formula	symmetry	system	theory	remark	E_form [eV]
β-LiSn	-	point defect V_Sn^0 (site 2 of 2), 24-atom supercell, Li-rich conditions	r2SCAN	-	0.03
rhombohedral Cd6S5Se	R3	point defect S_i^0, relative to the pure elements, supercell of 24 atoms	r2SCAN	-	1.36
HfZr3S6Se2	P1	neutral Li interstitial, 24-atom cell, from the pure elements	MACE-MPA-0+D3(BJ) (machine-learned potential)	-	-2.32
tetragonal CsMg2Cd2As3	P4mm	point defect V_Cs^0, relative to the pure elements, supercell of 32 atoms	MS1	doubtful: it includes the strain energy of another functional's geometry	2.77
tetragonal SrCaAg	I4mm	point defect V_Sr^0, relative to the pure elements, supercell of 27 atoms	MACE-MPA-0 (machine-learned potential)	-	0.91
orthorhombic TaVO5	Pmc21	point defect Vac_O^0 (site 2 of 5), relative to the pure elements, supercell of 28 atoms	r2SCAN	-	5.34
orthorhombic ordered GaP0.125As0.875	Cmm2	point defect V_Ga^0 (site 3 of 4), relative to the pure elements, supercell of 32 atoms	LDA	doubtful: it includes the strain energy of another functional's geometry	3.64
orthorhombic TiCuAl	Amm2	point defect V_Ti^0 (next to 5 Al, 7 Cu and 4 Ti), relative to the pure elements, supercell of 36 atoms	PBEsol	-	2.48
cubic ZrCd3	Pm-3m	point defect Cd_Zr^0, 32-atom supercell, Cd-rich conditions	PBEsol	-	0.41
monoclinic YAg5Al7	C2	point defect V_Al^0 (next to 4 Ag and 6 Al), relative to the pure elements, supercell of 26 atoms	OFR2	doubtful: it includes the strain energy of another functional's geometry	0.59
AuCu2In	I-4m2	neutral Au vacancy, 36-atom cell, from the pure elements	PET-OMat-S (machine-learned potential)	-	0.92
trigonal Na2ThF6	P-31m	point defect V_Na^0, relative to the pure elements, supercell of 27 atoms	PBEsol	-	6.85
monoclinic ordered Hf0.75Ti0.25Se1.5Te0.5	P2/m	point defect Ti_Te^0, relative to the pure elements, supercell of 24 atoms	PET-OMat-S (machine-learned potential)	doubtful: it includes the strain energy of another functional's geometry	2.31
rhombohedral Ti4NbMo3C4	R3m	point defect Ti_Mo^0, relative to the pure elements, supercell of 24 atoms	PBEsol	-	-0.92
SrYPt2P2	P-3m1	neutral Pt-on-Y antisite, 24-atom cell, from the pure elements	vdW-DF-cx	doubtful: it includes the strain energy of another functional's geometry	4.84
Sn5Si7	Pmm2	neutral Si vacancy (site 4 of 7), 24-atom cell, Sn-rich	mBEEF	doubtful: it includes the strain energy of another functional's geometry	2.91
Ca2Cu4Zn3Al	P-4m2	neutral Zn vacancy (5-fold site), 30-atom cell, from the pure elements	r2SCAN	doubtful	0.99
monoclinic ordered Cd0.875Hg0.125Se0.875Te0.125	Cm	point defect V_Se^0 (site 6 of 7), relative to the pure elements, supercell of 32 atoms	HSE06	doubtful: it includes the strain energy of another functional's geometry	2.03
orthorhombic Ti3AlB4	Pmmm	point defect V_Ti^0 (12-fold site), relative to the pure elements, supercell of 32 atoms	PBEsol	-	5.70
PdPtGe	P31m	neutral Pt-on-Ge antisite (next to 3 Pd and 6 Pt), 27-atom cell, from the pure elements	r2SCAN	-	3.05
rhombohedral Sc2N	R-3m	point defect V_N^0 (site 2 of 2), 24-atom supercell, N-rich conditions	r2SCAN	-	4.84
tetragonal CoPtNi3Al5	P4mm	point defect Co_Al^0 (site 5 of 5), relative to the pure elements, supercell of 40 atoms	r2SCAN	-	1.36
wurtzite cadmium(II) telluride	P63mc	point defect H_i^0, 36-atom supercell, Te-rich conditions	LDA	doubtful: it includes the strain energy of another functional's geometry	1.28
Zr3Ti2Pt3	P63/mcm	neutral Pt vacancy, 32-atom cell, from the pure elements	PBEsol	-	4.21